Computed values

Task: estimate the B3LYP-D4/C-PCM with no outer waters result for [Ca(C₂H₃O₂)(H₂O)₆]⁺ in aqueous solution (dodecahedral, singlet, ligand bound by 2 carboxyl O; ligand, in any protonation state: acetate).
Answer: minimum Ca–O_carboxyl bond distance 2.441 angstrom, longest bond distance between Ca and a carboxyl O of the ligand 2.500 angstrom, length of the shortest Ca–OH₂ bond 2.431 angstrom and longest Ca–O(H2O) bond 2.505 angstrom

Q: What does B3LYP-D4/C-PCM with no outer waters give for aqueous [Ca(C2O4)(H2O)6] (dodecahedral, singlet, ligand bound by 2 carboxyl O; ligand, in any protonation state: oxalate)?
A: The minimum Ca–O_carboxyl bond distance is 2.374 angstrom, the longest bond distance between Ca and a carboxyl O of the ligand is 2.410 angstrom, the length of the shortest Ca–OH₂ bond is 2.453 angstrom and the longest Ca–O(H2O) bond is 2.541 angstrom.

Task: estimate the B3LYP-D4/C-PCM with no outer waters result for [Ca(C₂H₄NO₂)(H₂O)₅]⁺ in aqueous solution (pentagonal bipyramidal, singlet, ligand bound by 2 carboxyl O; ligand, in any protonation state: glycinate).
Answer: minimum Ca–O_carboxyl bond distance 2.445 angstrom, longest bond distance between Ca and a carboxyl O of the ligand 2.452 angstrom, length of the shortest Ca–OH₂ bond 2.391 angstrom and longest Ca–O(H2O) bond 2.441 angstrom